Calculated properties

We ran r²SCAN on interstitial O near the interface of SiO2 on 4H-SiC(1-100) (4.7 Å into the amorphous SiO2 from interface 2, bonded to 1 O + 1 Si at charge 0, bonded to 2 Si at charge -2) (remark: one site in one model; the same calculation in HSE06 missed its lab check) and found that its transition level above valence band of 4H-SiC (0/-1) is 0.71 eV and its transition level above valence band of 4H-SiC (-1/-2) is 1.02 eV.